Simulation summary

an optimally tuned hybrid (PBE-based, with a spin-orbit correction) run on Zn₃P₂S₈ [C2, #5] finished: calculated optimally tuned hybrid-functional separation between the lowest direct gap and the fundamental gap = 0.08 eV
the study of doping limits (r²SCAN, against HSE06's band edges) run on In2Ge2O7 [Fd-3m] finished: n-type Fermi-level pinning position below the conduction band edge = -0.88 eV, p-type Fermi level limit above Ev = 1.54 eV, minimum of the electron and hole doping limits = -0.88 eV
DFT (r2SCAN) run on HfIr₂ [I4₁/amd, #141] finished: G = 126 GPa, tensile modulus = 325 GPa
DFT (r2SCAN) run on Sc7Mo12TcO48 [P1] (remark: the magnetic order is undecided) finished: magnetization M = 0.03 μB per atom
DFT (r2SCAN) run on Ba₂ZnGe₂O₇ [P-42₁m, #113] finished: G = 36 GPa, tensile modulus = 94 GPa
DFT (r2SCAN) run on Hf₅Re₄In [P4/mmm, #123] finished: average volume per atom = 18.3 Å^3/atom
DFT (r2SCAN) run on MgHf₅N₆ [C2/m, #12] finished: specific surface energy of the easiest face in its most favourable termination = 1.64 J/m², work function of the most stable termination of the lowest-energy surface = 1.83 eV
r²SCAN+rVV10 run on RbNa₂P [Pmmn, #59] finished: bulk elastic modulus = 17 GPa
DFT (LDA) run on A15 Nb3Si [Pm-3n] finished: bulk elastic modulus = 202 GPa
r²SCAN+U run on GaVMoO₇ [P-1, #2] finished: bulk elastic modulus = 87 GPa
HSEsol run on HfW₂O₈ [C2/c, #15] finished: average volume per atom = 12.4 Å^3/atom
DFT-PBEsol run on Ni [Fm-3m, #225] finished: G = 110 GPa, tensile modulus = 284 GPa [experiment: shear modulus 77 GPa, Young's modulus 200 GPa (fcc, 298 K)]
HSEsol run on Hg₃ZnTe₄ [I-42m, #121] finished: calculated energy gap = 0.43 eV
r²SCAN+rVV10 run on FeNb4V3Se20 [Pm] (remark: the magnetic order is undecided) finished: magnetization M = 0.20 μB per atom
DFT (r2SCAN) run on V₁₈Cr₁₈Al₁₈C₁₇ [P-3m1, #164], spin-restricted finished: heat of formation = -0.31 eV per atom
a calculation of effective masses (r²SCAN on HSE06's structure, without spin-orbit coupling) run on InNbO3 [C2/m] finished: abs(Ec↑ − Ec↓) = 0.00 eV, energy separation to the next conduction band at the CBM = 0.31 eV, minimum VB1–VB2 splitting over states near the VBM = 0.26 eV, hole effective mass in the lightest direction = 1.83 m₀, largest principal effective mass of holes = 3.28 m₀, energy separation between the VBM and the opposite-spin valence band edge = 0.00 eV